DFT results

[LAK on r²SCAN geometries] GaP (F-43m) with C on 1.56% of the P sites (3.9×10²⁰ cm⁻³), periodic array of neutral dopants, at the undoped r2SCAN lattice, no spin-orbit coupling (remark: the same calculation in HSE06 missed its lab check): hole conductivity effective mass = 0.482 mₑ, bare plasma energy = 1.05 eV
[HSE06 on r²SCAN geometries] heavily doped AlAs (F-43m) with 3.12% substitution of As by Ge ([Ge] = 6.8×10²⁰ cm⁻³), neutral dopants in a periodic supercell, undoped r2SCAN lattice parameters, without SOC (remark: this method missed its lab check; the mass is rough, as the band is strongly mixed): hole conductivity effective mass = 0.536 mₑ, bare plasma energy = 1.33 eV